DFT results

CsScS₂ (space group R3m), phosphorus substituting for sulfur (site 2 of 2), 1 in 14
functional: r2SCAN
a-axis lattice constant: 3.894 Å
length of lattice vector c: 23.97 Å
average distance from the dopant site to its 3 nearest neighbors: 2.667 Å
ΔV/V (per-atom volumes): 0.884 %

PtCu (space group Pmc2₁), aluminum substituting for platinum (next to 9 Cu and 3 Pt), 1 in 12
functional: r2SCAN
a-axis lattice constant: 3.799 Å
b: 7.983 Å
length of lattice vector c: 5.330 Å
average distance from the dopant site to its 12 nearest neighbors: 2.638 Å
ΔV/V (per-atom volumes): -0.401 %

Mg₃WN₃ (space group Cmcm)
functional: r2SCAN
a-axis lattice constant: 8.427 Å
b: 8.613 Å
length of lattice vector c: 4.427 Å

Mo₃SnS₄Se₄ (space group P3m1)
functional: r2SCAN+rVV10
a-axis lattice constant: 3.336 Å
length of lattice vector c: 25.47 Å

CZTS (space group P-42c)
functional: r2SCAN
a-axis lattice constant: 5.416 Å
length of lattice vector c: 10.81 Å

AuCu3-type TbTl₃
functional: PBEsol
remark: not the ground state
a-axis lattice constant: 4.683 Å
volumetric mass density: 12.48 g cm⁻³
average nearest-neighbor distance: 3.312 Å
shortest nearest-neighbor distance: 3.312 Å
measured: a = 4.679 Å (ordered Cu3Au type)

In7AlPAs7 (space group Pmm2)
functional: PBEsol
a-axis lattice constant: 4.249 Å
b: 4.253 Å
length of lattice vector c: 24.02 Å

HgZn₂S₂Se (space group R3m)
functional: HSE06
a-axis lattice constant: 3.985 Å
length of lattice vector c: 29.94 Å
volumetric mass density: 5.739 g cm⁻³
average nearest-neighbor distance: 2.416 Å
shortest nearest-neighbor distance: 2.352 Å

HfW₃C₄ (space group P-1)
functional: r2SCAN
a-axis lattice constant: 3.112 Å
b: 5.398 Å
length of lattice vector c: 5.473 Å

Cu3Au-type PdCu₃, indium substituting for palladium, 1 in 8
functional: PBEsol
a-axis lattice constant: 3.670 Å
average distance from the dopant site to its 12 nearest neighbors: 2.636 Å
ΔV/V (per-atom volumes): 1.306 %

Nb2Ru6B (space group Fm-3m), Ti substituting for Nb, 1 in 8
functional: r2SCAN
a-axis lattice constant: 7.894 Å
average distance from the dopant site to its 12 nearest neighbors: 2.791 Å
ΔV/V (per-atom volumes): -0.262 %

Sr₃RhN₃ (space group P6₃/m)
functional: r2SCAN
a-axis lattice constant: 7.653 Å
length of lattice vector c: 5.314 Å
volumetric mass density: 5.025 g cm⁻³
average nearest-neighbor distance: 2.211 Å
shortest nearest-neighbor distance: 1.893 Å

IrRhAl₄, (010)-oriented film, about 7 Å thick (on the ordered crystal's own axes)
functional: PBEsol
a-axis lattice constant: 5.825 Å
b: 8.564 Å
average nearest-neighbor distance: 2.534 Å
thickness t measured between outermost atomic centres: 5.349 Å

TiPt3 (space group I4/mmm)
functional: r2SCAN
a-axis lattice constant: 3.899 Å
length of lattice vector c: 7.953 Å
volumetric mass density: 17.39 g cm⁻³
average nearest-neighbor distance: 2.757 Å
shortest nearest-neighbor distance: 2.757 Å

CaTiN₂ (space group Pmmn), selenium substituting for nitrogen (6-fold site), 1 in 16
functional: r2SCAN
a-axis lattice constant: 3.636 Å
b: 3.961 Å
length of lattice vector c: 7.680 Å
average nearest-neighbor distance at the doped site: 2.388 Å
ΔV/V (per-atom volumes): 3.543 %

V₄MnIr₅ (space group P4/mmm), tantalum substituting for vanadium (site 2 of 2), 12.5% Ta
functional: PBEsol
a-axis lattice constant: 2.713 Å
length of lattice vector c: 18.33 Å
average distance from the dopant site to its 12 nearest neighbors: 2.731 Å
ΔV/V (per-atom volumes): 1.868 %